DFT results

compound	system	theory	remark	core-level Ru 3d5/2 binding energy (from the Fermi level, calibrated to one measured line) [eV]	core-level Ru 3d5/2 binding-energy shift (relative to the substrate's own line) [eV]	initial-state part of the Ru 3d5/2 shift (relative to the substrate's own line) [eV]	final-state (screening) part of the Ru 3d5/2 shift (relative to the substrate's own line) [eV]
bare Ru(0001) slab	surface Ru atom (bonded to 9 Ru, and to W of the adsorbate; level with the adsorbate-free surface's top heavy atom) beside reacted W(NtBu)2(NMe2)2 (split into C10H24N3W (on Ru) and C2H6N (on Ru)), coverage 0.63 per nm²	r2SCAN ΔSCF on r2SCAN+rVV10 geometries	its lab check passed, but had no case like this; other products may be lower	279.67	-0.33	-0.30	-0.03